Computed values

InAs (space group F-43m, no. 216), (111) intrinsic stacking fault, 2% biaxial compressive strain in the plane; LDA on r2SCAN geometries (remark: not checked against measurements); planar fault energy: 27.8 mJ/m²
Ru (space group P6_3/mmc, no. 194); PBEsol on rescaled r2SCAN geometries (remark: not checked against measurements); bulk Sharvin conductance per unit area in the [10-10] direction at 300 K: 1.42 ×10¹⁵ S/m²